## α-cristobalite SiO2(101) with 4.9 Cl per nm², recoil ejection of Cl from the surface, kick along the outward normal to the Cl atom, which has 1 Cl-Si bond to the surface and is outermost, 1.63 nm² cell at 0 K, one trajectory after a recoil of 5.918 eV
r²SCAN molecular dynamics results
magnetic moment within the Cl's atomic spheres (at 9.56 fs): 0.00 μB
magnetic moment within the Cl's atomic spheres (at 21.3 fs): 0.00 μB
magnetic moment within the Cl's atomic spheres (at 36.59 fs): 0.00 μB
magnetic moment within the Cl's atomic spheres (at 54.59 fs): 0.44 μB
magnetic moment within the Cl's atomic spheres (at 84.59 fs): 0.52 μB

## a-Ga-Zn-O (cation ratio Ga:Zn = 1:1), Ga atom (neighbours O at 1.83, 1.83, 1.84 and 1.88 Å; nearest metal Zn at 2.95 Å; 4.49 Å from the defect) at an O vacancy (charge +1; the missing O was bonded to 2 Ga and 1 Zn; nearest metals Zn at 1.5 Å, Ga at 1.8 Å, Ga at 3.0 Å, Ga at 3.1 Å and Ga at 3.3 Å)
LAK on r²SCAN geometries results
remark: a learned potential made the glass; this form is never the stable one in HSE06
net s spin on the atom (in its PAW sphere): 0.003 electrons
net p spin on the atom (in its PAW sphere): 0.003 electrons
net d spin on the atom (in its PAW sphere): 0.002 electrons

## Si(CH3)2(OC(CH3)(CHC(CH3)(O))) adsorbed on the Ir(111) surface
optB88-vdW//rev-vdW-DF2 results
remark: the same calculation in rev-vdW-DF2 missed its lab check
formation energy (against CH4(g), H2O(g), SiH4(g) and H2(g)): 2.34 eV

## c-CH2CH2CH2CH2CH on CoSi(100) with mixed Co/Si termination
RPBE//rev-vdW-DF2 results
remark: the same calculation in rev-vdW-DF2 missed its lab check
formation energy (against CH4(g) and H2(g)): 4.88 eV

## individual Mn atom on a free-standing 1H-MoTe2 monolayer in which O occupies one Te site of the upper Te plane
HSE06+rVV10 on r²SCAN+rVV10 geometries results
remark: not checked against measurements; assumes that the spin changes freely
barrier to pass through the sheet from where it lands (from above): 1.72 eV
barrier to pass through the sheet from where it lands (from below): 0.93 eV
barrier to pass through the sheet from its deepest site: 1.49 eV

## W(110) (clean surface), inhibitor layer of butyltrihydroxysilane (bound by Si(nBu)(OH)3 → SiC4H11O3* + ½ H2), A = 1.48 nm² per cell
r²SCAN+rVV10 results
remark: this method missed its lab check on layers' densities and losses
reaction energy per added molecule (from 4 to 4.7 per nm²): -2.85 eV

## amorphous multicomponent oxide with In, Ga and Zn cations in a mole ratio of 1:3:6, undefected host, quenched structure no. 3
HSE06 ΔSCF on r²SCAN geometries results
remark: such values missed their lab check; a learned potential made the glass
change in the mean binding-energy difference O 1s less In 3d (relative to crystalline In2O3): 0.21 eV
change in the mean binding-energy difference O 1s less Ga 2p (relative to crystalline β-Ga2O3): -0.26 eV
change in the mean binding-energy difference O 1s less Zn 2p (relative to crystalline ZnO): -0.21 eV

## hydroxylated (0001) surface of hexagonal La2O3 with 10.0 OH groups per nm², reaction OH* + aniline → NHPh* + H2O, A = 1.20 nm² per cell
optB88-vdW//r²SCAN+rVV10 results
remark: r2SCAN+rVV10 missed its lab check on barriers; the slab has a lower form; the surface has many forms, and lower ones may exist
transition-state energy (relative to the separated reactants): -0.71 eV

## [Co(C3H2O4)(H2O)4] dissolved in water, octahedral, quartet, ligand bound by 2 carboxyl O; ligand, in any protonation state: malonate
B3LYP-D4/C-PCM with 12 explicit outer waters results
mean bond length from Co to the ligand's carboxyl O: 2.091 Å
mean bond length from Co to water: 2.161 Å
number of hydrogen bonds donated to the outer waters: 8
number of hydrogen bonds accepted from the outer waters: 7

## Be-substituted rocksalt MgO (4 Be_Mg per 16-f.u. cell), single quasirandom supercell, space group P1, (001) film with in-plane lattice fixed to that of TiN
r²SCAN+rVV10 results
remark: not checked against measurements
strain energy relative to the stress-free cell: 7.8 meV per formula unit
mean in-plane stress (positive if tensile): 4.1 GPa
imposed biaxial strain (positive if tensile): 1.64 %

## gas-phase ion-pair formation e⁻ + RhMe(CO)3 → Rh(CO)3⁺ + CH3⁻ + e⁻
r²SCAN-D4//ωB97X-D3(BJ) results
remark: not checked against measurements
thermochemical threshold energy at 0 K: 10.06 eV

## removal of one iodine atom from an isolated WO2I2 molecule to leave WO2I
B2GP-PLYP-D3(BJ)//ωB97X-D3(BJ) results
remark: not checked against measurements
bond dissociation energy at 0 K: 3.52 eV

## single Cu adatom on a free-standing pristine 1H-TaS2 monolayer
r²SCAN+rVV10 on rev-vdW-DF2 geometries results
remark: this method missed its lab check; noisy, as this method makes the sheet falsely magnetic
binding energy (at its deepest site, against the free atom, positive if bound): 3.24 eV
energy relative to the free atom (at the transition state for passing through): 0.04 eV

## aqueous cleavage of the Sb-O bond of Sb(OH)2-OSb(OH)2 (a cluster model of the native oxide of a III-V compound of Sb) by H3PO4, with 3 extra explicit water molecules and 1 M etchant, via an associative route
LC-ωPBE-D3(BJ)/SMD//B3LYP-D4 results
remark: this method missed its lab check; the change with temperature is unreliable
log10 of the Eyring rate per bond in s⁻¹ (80 °C, 1 mol/L of etchant): 8.2
log10 of the Eyring rate per bond in s⁻¹ (160 °C, 1 mol/L of etchant): 6.8

## acid-mediated (H3O⁺) hydrolytic rupture of the Ge–O bond in the oxidized-SiGe model compound Ge(OH)3-OSiH3 in water, with 3 extra explicit water molecules and 1 M etchant, via an associative route
LC-ωPBE-D3(BJ)/SMD//B3LYP-D4 results
remark: this method missed its lab check; in ωB97M-V/SMD it lies below a neighboring minimum, so is no barrier from that side; probably too high, as the hydronium must stay beside the bond
Gibbs energy of the second transition state relative to the separated reactants (H transfer, 25 °C): 56.6 kJ/mol

## O-site Cl dopant in a-InGaZnO4, site: O, original bonds: O–Ga 1.83 Å, O–Ga 1.85 Å, O–Zn 1.96 Å
DD-PBE0 results
remark: a learned potential made the glass; not checked against measurements; one site in one model
reaction energy of filling the O vacancy (negative if favourable) (from ½Cl2, charge 0 when empty and +1 when filled, Fermi level at the conduction band minimum): -1.60 eV
reaction energy of filling the O vacancy (negative if favourable) (from ½Cl2, charge +2 when empty and +1 when filled, Fermi level at the conduction band minimum): -2.42 eV

## free-standing monolayer h-BN with a Stone-Wales defect and one adsorbed Au atom, at its adsorption site for approach from above
r²SCAN+rVV10 results
remark: this method missed its lab check; the atom heals the defect
height above the sheet's mid-plane: 2.35 Å

## Si dangling bond back-bonded to two Si and one O near the SiO2/Si(001) interface, 1.2 Å into the Si from interface 1, total charge 0, reaction: Si-H + H2O → Si-OH + H2
HISS + transition-state theory with a kT/h prefactor results
remark: one path at one site in one model; not checked against measurements
log10 of the zero-point-corrected forward rate per second (at 125 °C): -3.5
log10 of the zero-point-corrected forward rate per second (at 400 °C): 3.4

## β-Si3N4(0001) surface with 6.0 NH2/nm² and 6.0 NH/nm², reaction N-H* + InMe3 → N-InMe2* + CH4 (first ligand exchange), A = 1.50 nm² per surface cell
ωB97M-V//r²SCAN+rVV10 results
remark: not checked against measurements
adsorption energy before reaction (negative if bound): -1.07 eV
reaction energy (from the separated reactants to the separated products): -0.79 eV
reaction energy (from the separated reactants to the separated products, at the best site found): -1.22 eV
reaction energy (from the separated reactants to the adsorbed products, before desorption): -0.99 eV
desorption energy of the gaseous product: 0.21 eV

## H interstitial near the nitrided SiO2/4H-SiC interface on the polar faces, 1.2 Å into the amorphous SiO2 from interface 2, the C face, (000-1), of 4H-SiC against nitrided SiO2, bonded to 1 N at charge +1, bonded to 1 C at charge -1, Fermi level at the VBM of 4H-SiC, against H2 molecules
HISS results
remark: one site in one model; probably a metastable form; not checked against measurements
formation energy (charge -1): 1.89 eV

## SiBrCl3 on the Si/Ti-terminated C54 TiSi2(131) surface (a < b < c setting)
r²SCAN+rVV10//rev-vdW-DF2 results
remark: the same calculation in rev-vdW-DF2 missed its lab check on binding energies
harmonic free energy of adsorption at 10 Pa (200 °C): 0.32 eV
harmonic free energy of adsorption at 10 Pa (300 °C): 0.56 eV
harmonic free energy of adsorption at 10 Pa (400 °C): 0.80 eV

## wurtzite GaN [P63mc], vacancy of Ga next to interstitial F, charge +1, spin 3/2, about C3v symmetry, nucleus: Ga with 4 N at 1.94 to 1.98 Å, 4.94 Å from the atom with the most spin
r²SCAN on HSE06 geometries results
remark: a state with opposed spins is lower; the ground state is unsure
quadrupole coupling eQVzz/h of ⁶⁹Ga: 10.2 MHz
net spin on the atom (in its Voronoi cell): 0.001 electrons

## zinc-blende BP [F-43m], vacancy on B's site, charge -3, no free-carrier scattering, 1e20 defects/cm³
PBEsol (partly with r²SCAN force constants) + T-matrix and Boltzmann transport results
remark: the same calculation in r2SCAN missed its lab check on dopants that give free carriers; from a small supercell, whose images affect the defect strongly; a lower structure may have been missed; this charge state may not be the stable one
reduction of the lattice thermal conductivity at 300 K: 67 %
added thermal resistivity at 300 K: 4.1 m K/kW

## tetragonal (P42/nmc) ZrO2 with Zn on 9.38% of the cation sites and compensating vacancies on 4.69% of the O sites, stress-free, one quasi-random Zr29Zn3O61 cell
LDA results
remark: the same calculation in r2SCAN+rVV10 missed its lab check; the tetragonal cell is distorted, and is tetragonal only on average
mean static permittivity (at fixed strain): 27.8
lowest principal static permittivity (at fixed strain): 25.4
middle principal static permittivity (at fixed strain): 27.6
highest principal static permittivity (at fixed strain): 30.3